DFT results

compound & space group & case & functional & remark & smallest nearest-neighbour separation between silicon atoms [Å] & shortest Si–Lu distance [Å] & smallest nearest-neighbour separation between lutetium atoms [Å] \\
\hline
LuSi (lutetium monosilicide) & Cmcm, #63 & random distribution of Lu on the Si sublattice, 6.2 defects per 100 lattice sites, i.e. 12% of the Si sublattice & DFT (PBEsol) & many defects may have changed form on relaxing; a cell changed shape, which a film might not allow & 2.39 & 2.64 & 2.82 \\